- the reaction CH2NH2* → CHNH2* + H* on Ru(10-11): rev-vdW-DF2 (remark: not checked against measurements) ΔE of reaction with adsorbates at infinite separation -0.35 eV
- amorphous SiO₂ surface bearing 4.1 OH groups per nm², reaction O-H* + HfCpCl3 → O-HfCl3* + CpH (HfCpCl3 = trichloro(cyclopentadienyl)hafnium) at a full inhibitor layer of bis(dimethylamino)dimethylsilane (bound by SiMe2(NMe2)2 + H* → SiC4H12N* + C2H7N; 2.1 per nm²), 1.45 nm² cell: HSE06-D3(BJ)//r2SCAN+rVV10 (remark: not checked against measurements; one patch of a glass that a learned potential made; the separated products may be too high; the slab has a lower form) energy of the separated products relative to the separated reactants 0.53 eV
- N-transfer step from adsorbed CH₂N to the Mo(111) surface, CH₂N* → CH₂* + N*: rev-vdW-DF2 (remark: not checked against measurements) ΔE of reaction with adsorbates at infinite separation -0.48 eV
- hydrogenated amorphous silicon (a-Si:H) containing 10% hydrogen (H₁₂Si₁₀₈ supercell), reaction Si-H + H2 → Si-H + H2 of one molecule with one Si-H bond, at one 1.5 Å bond picked for a low transition state, with the attacked Si bonded to 1 H and 3 Si, and the leaving H to 1 Si: PBE0-D3(BJ) on r2SCAN+rVV10 geometries (remark: the same calculation in r2SCAN+rVV10 missed its lab check on reaction energies; a learned potential made the glass; some cells of the glass have a lower form; an exchange, so it measures only a rearrangement of the glass) reaction energy ΔE (from the isolated molecule and bare glass, byproduct released as gas, negative if favorable) 0.00 eV